Crystal, Case, Functional, Remark, ⁷¹Ga NMR quadrupolar coupling parameter C_Q [MHz], Quadrupolar asymmetry
InGaZnO4 in a low-density amorphous state at 5.53 g/cm³, "Ga atom (bonded to 4 O; 3.70 Å from the defect) at interstitial H (charge -1; as H on metal; nearest metals Ga at 1.5 Å, Ga at 2.5 Å, Ga at 2.6 Å, Zn at 3.2 Å and Ga at 3.4 Å)", DFT-r2SCAN, such values missed their lab check; a learned potential made the glass; usually not the lowest form at this charge; includes a lasting rearrangement of the glass, 16.7, 0.36